Simulation summary

Crystal	Space group	Case	Functional	Remark	Electron-phonon coupling strength λ	Average distance an electron travels between collisions at 300 K [nm]	experiment
cubic GaCuYCa	F4̄3m, #216	-	DFT (r2SCAN)	doubtful	0.830	3.087	-
Cu	Fm-3m	-	DFT (PBEsol)	-	0.119	41.10	electron–phonon coupling constant = 0.08 (femtosecond pump-probe reflectivity)
AgCuO2	Pmna	-	DFT (PBEsol)	-	0.653	2.264	-
orthorhombic AlCuNi	Imm2, #44	constrained to the PtCuAl lattice	DFT (r2SCAN)	-	0.325	9.156	-